Computed values

Task: estimate the LDA result for MoN in P63/mmc (+1.5% uniaxial strain along [0001]).
Answer: DOS within ~0.2 eV of EF 0.382 states/eV per atom, energy difference ΔE with respect to the unstrained lattice 4.987 meV per atom and uniaxial stress σ (positive in tension) 11.00 GPa

Q: What does PBEsol give for CaPdN in P4/mmm?
A: The DOS within ~0.2 eV of EF is 0.500 states/eV per atom, the average band velocity magnitude at EF is 5.049 10⁵ m/s, the polarization-averaged intraband plasma energy is 4.844 eV, the basal-plane Drude plasma energy ħω_p is 1.913 eV, the Drude plasma energy ħω_p along the c axis is 7.942 eV and the ρ0λ averaged over transport directions is 11.40 10⁻¹⁶ Ω m².